Crystal	Symmetry	Case	Functional	Remark	Result	experimental value
diamond cubic Si	Fd-3m	Nb on Si's site, net spin 1 μB at charge 0 and 2 μB at charge -1	HSE06	-	transition level above valence band (0/-1) 0.65 eV; transition level below conduction band (0/-1) 0.49 eV	Si (Fd-3m): defect level below the conduction band = 0.28 eV (for Nb, acceptor, Nb implanted, junction space-charge techniques)
ZnO	-	Cu at the Zn position	G0W0 from r2SCAN + r2SCAN relaxation energies	less sure for a partly filled d or f shell; a charge may not be stable; the host's gap may be too narrow; a doubtful quasiparticle; not converged with the cell's size; not checked against measurements	transition level above valence band (0/-1) 4.07 eV	ZnO (P63mc): defect level below the conduction band = 0.17 eV (for Cu, acceptor, admittance spectroscopy and photoluminescence)
GaN	-	Au at the Ga position	HSE06	spin-orbit coupling matters here, and is left out; less sure for a partly filled d or f shell; the host's gap may be too narrow	transition level above valence band (+1/0) 0.83 eV; transition level below conduction band (+1/0) 2.38 eV; transition level above valence band (0/-1) 1.55 eV; transition level below conduction band (0/-1) 1.67 eV; transition level above valence band (-1/-2) 2.20 eV; transition level below conduction band (-1/-2) 1.01 eV	-
F adatom on freestanding monolayer 1T-SnS<sub>2</sub>	-	-	r2SCAN+rVV10 + spin-orbit coupling	the same atoms are lower as another defect; such values missed their lab check	transition level above valence band (+1/-1) 1.05 eV; transition level below conduction band (+1/-1) 0.90 eV; transition level relative to the vacuum level (+1/-1) -6.06 eV	-
monoclinic HfO<sub>2</sub>	P2<sub>1</sub>/c, monoclinic	Ir at the Hf position, total spin moment of 0 μB in the +1 charge state and 1 μB in the 0 charge state	r2SCAN	the spin is unsure; this method missed its lab check	transition level above valence band (+1/0) 1.09 eV; transition level below conduction band (+1/0) 3.49 eV	-
3R-MoS<sub>2</sub>	-	W at an interstitial site	DD-RSH-CAM	a lower state may be missing; spin-orbit coupling matters here, and is left out; less sure for a partly filled d or f shell; this method missed its lab check	transition level above valence band (+2/+1) 0.58 eV; transition level below conduction band (+2/+1) 0.80 eV; transition level above valence band (+1/0) 1.00 eV; transition level below conduction band (+1/0) 0.38 eV	-
beta-Ga2O3	C2/m	Br on O's site, on the 4i site with 3 Ga neighbours at a mean 1.91 Å	DD-RSH-CAM + a hydrogenic model with r2SCAN's band mass	the host's gap may be too wide; this method missed its lab check	transition level above valence band (+1/0) 5.71 eV; transition level below conduction band (+1/0) 0.03 eV	-
ZrHfO<sub>4</sub>	Pc, monoclinic	vacancy on the O sublattice, on the O sublattice with 2 Hf and 1 Zr neighbours, average bond length 2.11 Å, total magnetization 0 μB for q = +2 and 1 μB for q = +1	HSE06	-	transition level above valence band (+2/+1) 3.76 eV; transition level below conduction band (+2/+1) 1.85 eV	-
alpha-Si<sub>3</sub>N<sub>4</sub>	-	Mn at an interstitial site	r2SCAN with HSE06 band edges	a lower state may be missing; less sure for a partly filled d or f shell; an unsure finite-size correction; the host's gap may be too narrow	transition level above valence band (0/-4) 5.35 eV; transition level below conduction band (0/-4) 0.78 eV	-
rutile GeO2	P42/mnm	As on Ge's site next to interstitial H, in its lowest form at each charge	DD-r2SCAN	the pair may not be bound; not checked against measurements	transition level above valence band (+2/0) 3.91 eV; pressure coefficient of the transition level's height above the valence band (+2/0) 30 meV/GPa; pressure coefficient of the transition level's depth below the conduction band (+2/0) 22 meV/GPa	-
zinc blende GeSi	F-43m, cubic	Sc at the Ge position	G0W0 from r2SCAN + r2SCAN relaxation energies	less sure for a partly filled d or f shell; not converged with the cell's size; not checked against measurements	transition level above valence band (0/-1) 0.51 eV	-
Ag adatom on a freestanding h-BN monolayer	-	-	r2SCAN+rVV10	such values missed their lab check	transition level above valence band (+1/0) 0.51 eV; transition level relative to the vacuum level (+1/0) -5.53 eV; transition level above valence band (0/-1) 4.17 eV; transition level relative to the vacuum level (0/-1) -1.87 eV	-